Task: estimate the DFT (r2SCAN) result for zinc-doped silicon (Fd-3m) with a substitutional dopant concentration of 7.7×10²⁰ cm⁻³ (1.56 at.%) (neutral dopants arranged periodically, cell fixed to the undoped r2SCAN cell) (remark: not checked against measurements).
Answer: computed shift in band-gap energy when only the dopants' lattice strain is included 0.002 eV